At the DFT-LDA level, tetragonal FeCuS₂ (I4̄2d) (remark: in its own antiferromagnetic order) shows a net spin moment of 0.00 μB per atom.
At the AM05 level, La3Si2 (P4/mbm) shows a net spin moment of 0.00 μB per atom.
At the DFT (PBE) level, orthorhombic PdGd (Cmcm) (remark: in its own antiferromagnetic order) shows a net spin moment of 0.00 μB per atom.
At the r²SCAN+D3 level, francisite (BiCu₃O₈Se₂Cl) shows a net spin moment of 0.20 μB per atom.
According to HSE06 hybrid DFT, C15 Cr₂Nb (Fd3̄m) has a net spin moment of 0.07 μB per atom.
At the BEEF-vdW level, δ-MoN (P6₃mc) shows a net spin moment of 0.00 μB per atom.
At the DFT (PBEsol) level, tetragonal In₅CoCe (P4/mmm) shows a net spin moment of 0.11 μB per atom.
According to PBE+D3, lacunar spinel V₄AlS₈ (F4̄3m) has a net spin moment of 0.08 μB per atom.